Calculations on MoFe2Co2 (P-1) with EAM (force field) (remark: doubtful: the cell and its end members may not have kept one structure) yield a ΔE$_{mix}$ vs. I4/m MoFe$_4$ and I4/m MoCo$_4$ of -32.32 meV atom⁻¹.